- ordered MgS₀.₅Te₀.₅ (Cm, #8), (010)-oriented surface, 8.7 Å thin film: PW91 (remark: doubtful: it includes the strain energy of another functional's geometry) surface formation energy 0.37 J m-2
- CoSe (cobalt(II) selenide) (P6₃/mmc, #194): LDA DOS near EF (about ±0.2 eV) 0.925 states/eV per atom
- Hf₂SnPbSi₄O₁₆ (Imm2, #44): SevenNet-l3i5 (machine-learned potential) GH 109.1 GPa, isotropic Young's modulus in the Voigt–Reuss–Hill (VRH) scheme 277.8 GPa, frequency of the highest optical mode at Γ in the computed cell 844.6 1/cm, mixing energy relative to HfSnSi₂O₈ and HfPbSi₂O₈ in the Cmm2 structure 1.163 meV per atom
- rutile molybdenum dioxide (P4₂/mnm, #136): SCAN DOS near EF (about ±0.4 eV) 0.228 states/eV per atom, spin polarization ratio near the Fermi energy 98.07 %, highest spin moment of any atom 1.907 Bohr magnetons